211 MAX phase Ti₂AlC, Ir_Al, 12.5% Ir by GGA-PBEsol => D(E) averaged from about 0.4 eV below to about 0.4 eV above EF 0.534 states/eV per atom
RhNi4CuAl6 in Amm2, neutral Cu-on-Ni antisite (site 2 of 4), 24-atom cell by GGA-PBEsol => D(E) averaged from about 0.4 eV below to about 0.4 eV above EF 0.372 states/eV per atom
Y3Sb2S in P-3m1, (11-20) surface, 12.5 Å film by r²SCAN => D(E) averaged from about 0.2 eV below to about 0.2 eV above EF 0.337 states/eV per atom
Hf₄SeS in Amm2 by GGA-PBEsol => V/N 19.6 A^3/atom
ZrTiN in Pmmn, (010) surface, 10.3 Å film by HISS => D(E) averaged from about 0.2 eV below to about 0.2 eV above EF 0.478 states/eV per atom
UCuP₂ in I4/mmm by GGA-PBEsol => D(E) averaged from about 0.4 eV below to about 0.4 eV above EF 1.315 states/eV per atom, near-EF spin polarization 54.32 %, largest on-site spin moment 1.332 μ_B
A15 Mo₃Al in Pm-3n, In_Al, 12.5% In by r²SCAN => unit-cell edge length a 4.965 angstrom, average distance from the dopant site to its 12 nearest neighbors 2.824 angstrom, change in cell volume per atom 1.140 %
silicon monotelluride (SiTe) in R-3m, nanosheet, 1 layer by DFT-LDA => energy of cleavage 0.20 J/m2
MgHf₂In₃ in Cmmm, Al_Mg, 1 in 6 by GGA-PBEsol => D(E) averaged from about 0.4 eV below to about 0.4 eV above EF 0.396 states/eV per atom
ZrIr5P in P4/mmm, neutral Ir-on-Zr antisite, 28-atom cell by GGA-PBEsol => D(E) averaged from about 0.4 eV below to about 0.4 eV above EF 0.627 states/eV per atom
NiCr₂TiO₆ in R3, Nb_Ti, 1 in 4 by r²SCAN+rVV10 => total magnetic moment per cell 17 μ_B, largest on-site spin moment 2.612 μ_B
Cs₂SeS₂ in Cmc2₁, Csᵢ⁰, 40-atom cell, from the pure elements by DFT-LDA (remark: doubtful: it includes the strain energy of another functional's geometry) => E_form -0.54 eV
YCo2Si2 in I4/mmm, (100) surface, 11.5 Å film by r²SCAN => D(E) averaged from about 0.2 eV below to about 0.2 eV above EF 0.668 states/eV per atom
Ti2N2O in Cmc21 by evGW@r²SCAN => computed energy band gap 4.20 eV
Mg₂Pt₂ZnIn in P-4m2 by r²SCAN+D3(BJ)-ATM => V/N 19.6 A^3/atom
Ba₂AgCu in P2₁/m by r²SCAN+rVV10 => computed energy band gap 0.00 eV
In₆Al₄P₇NAs₂ in Pm by HSE => computed energy band gap 0.49 eV
K₃Ag₃Sb₂ in R-3m, Kᵢ⁰, 32-atom cell, from the pure elements by GGA-PBEsol => E_form 0.93 eV
BaSiO3 in R-3m by GGA-PBEsol => heat of formation -2.82 eV/atom; vs lab value: BaSiO3 (P212121): formation enthalpy -1620.5 kJ/mol (298 K)
SbGaS₂Te in Cc, (0 1 0) facet, 18.6 Å film by N12 (remark: doubtful: it includes the strain energy of another functional's geometry) => specific surface energy 0.01 J/m2
D019 Ni₃In, W_In, 1 in 6 by r²SCAN => near-EF spin polarization -7.89 %, total magnetic moment per cell 0.784 μ_B, largest on-site spin moment 0.114 μ_B
MnNiS4 in C2/m by r²SCAN+rVV10 => V/N 17.1 A^3/atom
Ca₂Rh₂Zn in C2/c by GGA-PBEsol => min. optical phonon freq. at Γ (imag. as negative) 59.31 cm⁻¹
ZrNbO₄ in I4₁md by GGA-PBEsol => heat of formation -3.00 eV/atom